DFT results

With GGA-PBEsol, we obtain for TaW (Pm-3m) a mean atomic volume of 16.5 Å3/atom.